Co, slab cut parallel to the (111) plane, ca. 10 Å thick / PBE (remark: doubtful) / lattice constant a: 2.443 Å